crystal & case & functional & remark & log10 of the backward rate constant in site⁻¹ s⁻¹ at 300 °C and unit coverages & decadic logarithm of the reactive sticking coefficient at 300 °C in the absence of blocking by the layer \\
\hline
*N$_2$O → *NO + *N on Mo(110) predosed with chlorine to 8.9 atoms nm⁻² & surface cell area 1.12 nm² & harmonic transition-state theory on RPBE//rev-vdW-DF2 & the layer rearranges into a higher form than its reference, and a lower one may exist & -0.5 & -10.2 \\